Computed values

formula	system	method	remark	result
clean copper (111) surface	reaction Ru(tmm)(CO)3 → Ru(tmm)(CO)2* + CO* (Ru(tmm)(CO)3 = tricarbonyl(trimethylenemethane)ruthenium) at a full inhibitor layer of HCOOH (bound by HCOOH → CHO2* + ½ H2; 6.7 per nm²), less one molecule per cell,, cell footprint 1.48 nm²	r²SCAN+rVV10	not checked against measurements; from a constrained structure, not a true saddle; the inhibitors move aside, over an unknown barrier; the top may be a constrained point on the way into the layer	ΔE‡ relative to the separated reactants 0.67 eV; barrier height measured from the adsorbed state 1.46 eV; shift of the transition-state energy by the inhibitor, inhibited less uninhibited surface, each at its best site 1.29 eV
bare TiN(100)	reaction [C3H4F3S]* + MoO2Cl2 → Cl* + [C3H4F3S]MoO2Cl at a full inhibitor layer of CF3C2H4SH (bound by CF3C2H4SH → C3H4SF3* + ½ H2; 5.6 per nm²), 1.78 nm² cell	r²SCAN+rVV10	not checked against measurements; other bonds change too	net reaction energy with reactants and products at infinite separation 0.52 eV
amorphous HfO2 with 6.7 OH per nm²	reaction O-H* + HfCl4 → O-HfCl3* + HCl at a full inhibitor layer of butyl(dimethylamino)dimethylsilane (bound by SiMe2(nBu)(NMe2) + H* → SiC6H15* + C2H7N; 2.5 per nm²), less one molecule per cell,, 1.19 nm² cell, gas at 10 Pa	transition-state theory on rev-vdW-DF2//r²SCAN+rVV10	not checked against measurements; one patch of a glass that a learned potential made; with estimated vibrations	log10 of the site-normalised net rate (s⁻¹) at 150 °C, parallel reactions not considered 1.3; log10 of the site-normalised net rate (s⁻¹) at 250 °C, parallel reactions not considered 3.0; log10 of the site-normalised net rate (s⁻¹) at 350 °C, parallel reactions not considered 2.6
non-crystalline SiO2 with 4.1 surface OH groups per square nanometer	reaction [C2H3O2]* + RuCpEt(CO)2 → [C2H3O2]Ru(C5H5)Et(CO)* + CO (RuCpEt(CO)2 = dicarbonyl(cyclopentadienyl)(ethyl)ruthenium) at a full inhibitor layer of acetic acid (bound by AcOH + OH* → C2H3O2* + H2O; 3.4 per nm²), lateral cell area 1.45 nm², under 10 Pa of gas	transition-state theory on rev-vdW-DF2//r²SCAN+rVV10	not checked against measurements; an unconfirmed saddle; one patch of a glass that a learned potential made; the slab has a lower form; with estimated vibrations	log10 of the site-normalised net rate (s⁻¹) at 150 °C, parallel reactions not considered -23.0; log10 of the site-normalised net rate (s⁻¹) at 250 °C, parallel reactions not considered -18.9; log10 of the site-normalised net rate (s⁻¹) at 350 °C, parallel reactions not considered -16.0
clean tungsten (110) surface	(tert-butyl)(dimethylamino)dimethylsilane adsorbed, cell footprint 1.13 nm²	optB88-vdW//r²SCAN+rVV10	not checked against measurements	molecular ΔE_ads (negative for binding) -0.99 eV
bare Ru(0001)	reaction HfCl4 → HfCl3* + Cl* at a full inhibitor layer of butyltrihydroxysilane (bound by Si(nBu)(OH)3 → SiC4H11O3* + ½ H2; 5.1 per nm²), 1.57 nm² cell	optB88-vdW//r²SCAN+rVV10	not checked against measurements; the inhibitors move aside, over an unknown barrier	ΔE, separated reactants → adsorbed products -0.30 eV